Calculated properties

Li8SrCaBi4 (space group #10) / HSE06 (remark: doubtful: it includes the strain energy of another functional's geometry) / ΔH_mix relative to Li4SrBi2 (R-3m) and Li4CaBi2 (R-3m) 3.223 meV atom⁻¹